According to r2SCAN, Sr2LiNSe (P4/mmm, no. 123) has an a-axis lattice constant of 5.185 Å, a cell length c of 4.047 Å, a ρ of 4.199 g/cm³ and a mean NN distance of 2.504 Å.
According to BEEF-vdW, rutile stannic oxide (-0.8% uniaxial deformation along [110]) has a lowest q = 0 optical phonon frequency ν_opt (minus sign if imaginary) of 106.9 cm-1.
In experiments on unstrained PbTe (rocksalt, Fm-3m), the smallest direct gap is 0.32 eV (300 K, direct). According to HSE06, B1 lead(II) telluride (+1.5% uniaxial deformation along [110]) has a calculated lowest direct band-gap energy E_dir of 1.209 eV.
According to LDA, Zn2CdMgTe3S (Cm, no. 8) has an E_form of -0.6 eV atom⁻¹.
At the PBEsol level, Hg2ZnO3 (Cc, no. 9) shows a Voigt–Reuss–Hill shear modulus of 19.27 GPa, a Young's modulus E in the Hill approximation of 54.18 GPa, a maximum zone-centre vibrational frequency of the computational cell of 543.6 cm-1, a Voigt-Reuss-Hill Poisson ratio ν_VRH of 0.406, a polycrystalline longitudinal elastic wave velocity vl of 3.576 km/s and a vt (polycrystal) of 1.425 km/s.
In experiments on GaN (hexagonal, P63mc), the band gap is 3.4 eV. According to PBEsol+D3(BJ), rock salt gallium(III) nitride has a calculated lowest direct band-gap energy E_dir of 2.860 eV.
According to PBEsol, MgAuZn2 (I4/mmm) has an average volume per atom of 15 A^3/atom.
At the PET-OMAD-S (machine-learned potential) level, SnGeSi4 (Imm2, no. 44) shows an average volume per atom of 23 A^3/atom.